Simulation summary

Ba$_{5}$O$_{4}$Te [Cmcm, no. 63] / DFT (r2SCAN) / shear modulus: 15 GPa / Young's modulus: 39 GPa
LiBiZn7Sn3O16 [P2] / DFT (r2SCAN) / density: 6.56 g/cm³ / energy above competing phases: 13 meV/atom / cohesive energy: 4.13 eV/atom
(201)-oriented europium(II) bromide surface [Pa$\bar{3}$, no. 205] / r2SCAN+rVV10 / surface energy: 0.36 J/m2
MnGd$_{2}$N$_{3}$ [Immm, no. 71] / DFT (r2SCAN) / volume: 13.3 Å³/atom